Computed values

| formula | space group | theory | remark | formation enthalpy [eV atom⁻¹] |
|---|---|---|---|---|
| Pb₃CGe₂ | P3m1, no. 156 | r2SCAN+SOC | - | 0.77 |
| MoSnPt₂S₈ | C2/m, no. 12 | PBE | - | -0.33 |
| VMoS₅ | I4mm, no. 107 | PBE | - | -0.30 |
| MoZr2N3 | P-3m1 | PET-MAD-S 1.6 (machine-learned potential) | - | -1.39 |
| BiTiO₃ | R3m, no. 160 | LDA | doubtful: it includes the strain energy of another functional's geometry | -2.49 |
| CaCdNi4O8 | F-43m | PBE | doubtful: it includes the strain energy of another functional's geometry | -1.07 |
| KBiTi2O6 | Fm-3m | r²SCAN | - | -2.56 |
| Y₆ScGaN₈ | C2/m, no. 12 | SCAN | doubtful: it includes the strain energy of another functional's geometry | -1.75 |
| ZnIn₂PbO₆ | P6̄m2, no. 187 | SevenNet-l3i5 (machine-learned potential) | - | -1.17 |
| Mn₅B₂Si | I4/mcm, no. 140 | WC | doubtful: it includes the strain energy of another functional's geometry | -0.42 |
| ZrTiSi4 | C2/m | MACE-MPA-0 (machine-learned potential) | - | -0.59 |
| WTiC₂ | P6̄m2, no. 187 | PET-OMat-S (machine-learned potential) | - | -0.36 |